Computed values

Crystal	Space group	Case	Method	Remark	Result	measured
Rb₄KH₅	R3̄m, rhombohedral	-	GGA-PBEsol	doubtful	mean electron effective mass 0.47 electron masses	-
Mg₂CdHgTe₄	P3m1, trigonal	-	HSE	-	calculated widest gap near the Fermi level 1.335 eV; calculated gap between filled and empty levels 1.335 eV	-
Pb₃Zr₂TiO₉	Amm2, orthorhombic	neutral vacancy on the zirconium sublattice, vs. pure elements, 30 atoms/cell	r²SCAN	-	formation energy 14.16 eV	-
BaLaPd₂Sb₂	P3̄m1, trigonal	bismuth incorporated on the antimony sublattice, 1/8 substitution	PET-OMat-S (machine-learned potential)	-	substitution energy 0.63 eV	-
HfTiTa2Ge2	I4mm	(100) surface, 5.7 Å film	HSE	doubtful: it includes the strain energy of another functional's geometry	surface energy 2.47 J/m²	-
Y₆BiP₂Te₃	P1̄, triclinic	zirconium incorporated on the yttrium sublattice (next to 1 Bi, 2 P and 3 Te), 1/18 substitution	MACE-MPA-0 (machine-learned potential)	-	substitution energy 1.27 eV	-
In5Al2As4Sb3	Cm	Ga substituting for Al (next to 3 As and 1 Sb), 1 in 6	PBEsol0	-	calculated widest gap near the Fermi level 0.734 eV; calculated gap between filled and empty levels 0.734 eV	-
orthorhombic MgSiN2	Pna21	Ir substituting for Si, 1 in 8	PBE0	-	calculated widest gap near the Fermi level 2.341 eV; calculated gap between filled and empty levels 2.341 eV; net spin moment of the cell 1 μB; largest spin moment on one atom 0.409 μB	undoped MgSiN2 (Pna21): band gap 5.6 eV (X-ray emission and absorption)